DFT results

a (001) superlattice of perovskite BaTiO3 and BaSnO3 (3 and 1 cation planes in turn, stress-free) was studied in DFT-PBEsol (remark: not checked against measurements), where its energy with respect to 0.75 BaTiO3 + 0.25 BaSnO3 in their perovskite phases equals 9.1 meV per formula unit.